Computed values

With r2SCAN, we obtain for tetragonal Mg2TeSO8 (P-4m2) a calculated density of 2.051 g/cc, an average nearest-neighbor distance of 1.672 angstrom, an avg. distance from S to its 4 NNs of 1.465 angstrom and an avg. distance from Te to its 4 NNs of 1.789 angstrom.